Computed values

- ScZn3 in P6_3/mmc, #194: MACE-MPA-0 (machine-learned potential) atomic volume 16.5 Å³/atom
- LaPt3 in Pm-3m, on the lattice of LaSn3: GGA-PBEsol density of electronic states g(E) within roughly 0.2 eV on either side of the Fermi level 0.929 states/eV per atom, intraband plasma frequency ω_p (isotropic average) 3.936 eV, product of resistivity and electron mean free path, averaged over directions 16.76 10⁻¹⁶ Ω m²